1. BaCaSnBiO6 (space group F-43m): DFT-PBEsol density of states within about 0.2 eV of the Fermi level 0.107 states/eV per atom
2. VFeCoNi (space group Pmmm): PBEsol+SOC (remark: doubtful) density of states within about 0.2 eV of the Fermi level 0.567 states/eV per atom, largest spin moment on one atom 1.722 μB, largest orbital moment on one atom, in size 0.034 μB
3. BaPbAu2As2 (space group P-3m1), +0.8% biaxial strain in the (11-20) plane: DFT-HSE06 density of states within about 0.2 eV of the Fermi level 0.105 states/eV per atom
4. CoCuBi (space group F-43m): DFT-HSE06 density of states within about 0.2 eV of the Fermi level 0.335 states/eV per atom, spin polarisation near the Fermi level -9.84 %, largest spin moment on one atom 1.969 μB
5. CsLaPb2O6 (space group P4/mmm): DFT-PBEsol density of states within about 0.2 eV of the Fermi level 0.220 states/eV per atom
6. RuO2 (space group C2/m): DFT-r2SCAN density of states within about 0.2 eV of the Fermi level 0.507 states/eV per atom
7. AuAgCo2In2 (space group P3m1): DFT-r2SCAN density of states within about 0.2 eV of the Fermi level 0.476 states/eV per atom, spin polarisation near the Fermi level -49.68 %, largest spin moment on one atom 1.856 μB
8. MoCo7 (space group P-6m2): v2-sregTM density of states within about 0.2 eV of the Fermi level 0.820 states/eV per atom, spin polarisation near the Fermi level -42.73 %, largest spin moment on one atom 1.748 μB
9. Au8Ag (space group I4/mmm), +0.5% [110] uniaxial strain: DFT-HSE06 (remark: doubtful) density of states within about 0.2 eV of the Fermi level 0.238 states/eV per atom
10. Au2CuGa (space group Fm-3m): DFT-r2SCAN density of states within about 0.2 eV of the Fermi level 0.266 states/eV per atom, mean Fermi velocity 12.68 10⁵ m/s
11. La2Ir3CuTl4 (space group P-4m2): DFT-PBEsol density of states within about 0.2 eV of the Fermi level 0.429 states/eV per atom
12. Ru2NiAl3 (space group P4/mmm), +0.8% [001] uniaxial strain: DFT-PBEsol density of states within about 0.2 eV of the Fermi level 0.560 states/eV per atom, energy relative to the unstrained cell 0.502 meV/atom, uniaxial stress, positive in tension 1.998 GPa
13. CoCu3Al6 (space group P3m1), uniaxially strained by -1.5% along [1-100], zero transverse strain: SG4 density of states within about 0.2 eV of the Fermi level 0.193 states/eV per atom
14. Cr3Pd (space group Pm-3n): DFT-PBEsol (remark: doubtful) density of states within about 0.2 eV of the Fermi level 1.446 states/eV per atom
15. W3Mo5 (space group Imm2), on the lattice of Nb3Mo5: r2SCAN+SOC density of states within about 0.2 eV of the Fermi level 0.487 states/eV per atom
16. Mg5Au3 (space group Cmmm): optPBE-vdW density of states within about 0.2 eV of the Fermi level 0.294 states/eV per atom
17. ruthenium monosilicide (RuSi) (space group Pmmn): MS-B86bl density of states within about 0.2 eV of the Fermi level 0.465 states/eV per atom, mean Fermi velocity 3.930 10⁵ m/s
18. Hf2TaW6 (space group C2/m): HSE12 density of states within about 0.2 eV of the Fermi level 0.582 states/eV per atom
19. B20 chromium monogermanide, -0.75% [111] uniaxial strain: N12 density of states within about 0.2 eV of the Fermi level 1.067 states/eV per atom, spin polarisation near the Fermi level 24.82 %, largest spin moment on one atom 0.692 μB
20. AlB2-type zirconium diboride (space group P6/mmm), uniaxially strained by -3% along [1-100], zero transverse strain: DFT-HSE06 density of states within about 0.2 eV of the Fermi level 0.079 states/eV per atom, energy relative to the unstrained cell 18.73 meV/atom, uniaxial stress, positive in tension -20.24 GPa
21. Ti2RuGe2 (space group P4/mbm): r2SCAN+SOC density of states within about 0.2 eV of the Fermi level 0.527 states/eV per atom
22. rock salt gallium telluride, +0.5% [110] uniaxial strain: LAK density of states within about 0.2 eV of the Fermi level 0.421 states/eV per atom, mean Fermi velocity 10.84 10⁵ m/s, energy relative to the unstrained cell 0.102 meV/atom, uniaxial stress, positive in tension 0.354 GPa
23. Zr4NbCN4 (space group R3m), under biaxial strain of +3.6% in the (0001) plane: r2SCAN+rVV10 (remark: doubtful: the k-mesh, or the interpolation on it, may be too coarse) density of states within about 0.2 eV of the Fermi level 0.340 states/eV per atom
24. Nb2NiBi (space group P2_1/m): DFT-HSE06 density of states within about 0.2 eV of the Fermi level 0.520 states/eV per atom